Simulation summary

formula & symmetry & system & method & remark & result \\
\hline
Dy$_{2}$SbO$_{2}$ & I4/mmm, no. 139 & - & DFT (PBEsol) & - & density of states within about 0.2 eV of the Fermi level 2.865 states/eV per atom; spin polarisation near the Fermi level -95.38 %; largest spin moment on one atom 4.762 μB \\
TaRh$_{2}$Al$_{5}$ & Cm, no. 8 & - & r2SCAN meta-GGA & - & volume 14.9 Å³/atom \\
TaWRh$_{4}$Ni$_{2}$ & Amm2, no. 38 & - & HSE06 hybrid DFT & - & calculated band gap 0.00 eV \\
Sc6Zn5Al & Cmmm & - & r2SCAN meta-GGA & - & formation energy -0.43 eV/atom \\
Ti$_{12}$CO$_{3}$N$_{2}$ & Cmm2, no. 35 & 5 GPa & DFT (PBEsol) & - & density of states within about 0.4 eV of the Fermi level 0.527 states/eV per atom \\
K$_{2}$CaH$_{4}$ & I4/mmm, no. 139 & - & DFT (PBEsol) & without LO-TO splitting & highest zone-center phonon frequency 1287 cm-1 \\
Zr$_{2}$CrN & P6$_{3}$/mmc, no. 194 & - & optPBE-vdW & not the ground state; doubtful: it includes the strain energy of another functional's geometry & formation energy -0.66 eV/atom \\
FeCo3Pd & Imm2 & - & HSE06 hybrid DFT & - & density of states within about 0.2 eV of the Fermi level 0.340 states/eV per atom; spin polarisation near the Fermi level -42.97 %; largest spin moment on one atom 3.233 μB \\
HfRu5Si4 & P4/mmm & - & r2SCAN meta-GGA & - & formation energy -0.65 eV/atom \\
CsZnH3 & Pm-3m & - & LAK & - & formation energy -0.03 eV/atom \\
ordered V$_{3}$Te$_{0.5}$Se$_{0.5}$ & P3, no. 143 & 3 GPa & r2SCAN meta-GGA & - & lattice constant a 6.752 Å; lattice constant c 8.265 Å; density 7.818 g/cm³; mean distance to the nearest neighbour 2.443 Å; shortest distance from V to its first shell of neighbours 2.360 Å; longest distance from V to its first shell of neighbours 3.048 Å \\
Ruddlesden–Popper Li$_{2}$SrNb$_{2}$O$_{7}$ & I4/mmm, no. 139 & biaxially strained by +1% in the (001) plane & HSE06 hybrid DFT & - & calculated band gap 2.99 eV \\